Simulation summary

1. calcium hexafluorosilicate (R-3), +1% axial strain in the [0001] direction: DFT (r2SCAN) (remark: doubtful: it relaxed to a cell whose proportions differ from the given one's by over 8%) median energy of optical transitions 18.30 eV, elastic strain energy 0.222 meV/atom, uniaxial stress (+ tensile, − compressive) 0.430 GPa
2. La2Ti2O5Se2 (I4/mmm), using the La2Hf2O5Se2 cell parameters: DFT (PBEsol) median energy of optical transitions 4.458 eV
3. SiC2N4 (Pn-3m), (111) plane strained biaxially by +3.6%, remaining dimensions unchanged: DFT (r2SCAN) median energy of optical transitions 6.497 eV, elastic strain energy 35.99 meV/atom, mean in-plane stress σ∥ (positive = tensile) 7.583 GPa
4. LaYTa2O8 (P2): SCAN+rVV10 median energy of optical transitions 9.062 eV
5. Ag2HgSiS4 (Pmn21), (001) plane strained biaxially by -4.5%, remaining dimensions unchanged: DFT (PBEsol) median energy of optical transitions 4.957 eV, elastic strain energy 42.27 meV/atom, mean in-plane stress σ∥ (positive = tensile) -7.223 GPa
6. downeyite (selenium dioxide): r2SCAN+rVV10 median energy of optical transitions 7.209 eV
7. LaLu2TaO7 (Cmcm), +0.75% biaxial strain in the (001) plane: DFT (PBEsol) median energy of optical transitions 8.313 eV, elastic strain energy 1.211 meV/atom, mean in-plane stress σ∥ (positive = tensile) 2.269 GPa
8. K2Au2ZrTe4 (C222): DFT-LDA median energy of optical transitions 2.879 eV
9. CdGeZn2O4 (P2/m), using the CdSnZn2O4 cell parameters: DFT (PBEsol) median energy of optical transitions 4.547 eV
10. xenon (Fm-3m): DD-r2SCANH (remark: doubtful: the result may owe much to the strain of another method's geometry) median energy of optical transitions 14.06 eV
11. PbMg2Cl6 (P-31m): HSE06+BSE median energy of optical transitions 6.881 eV
12. In6PAs5 (R3): DFT (r2SCAN) median energy of optical transitions 3.595 eV